Crystal; Symmetry; Theory; Interband contribution to ε2 at 0.5 eV; Interband contribution to ε2 at 0.75 eV; Interband contribution to ε2 at 1 eV; Interband contribution to ε2 at 1.25 eV; Interband contribution to ε2 at 1.5 eV; Interband contribution to ε2 at 2 eV
Y2AgAl; P4/mmm; r2SCAN; 21; 23; 23; 29; 25; 22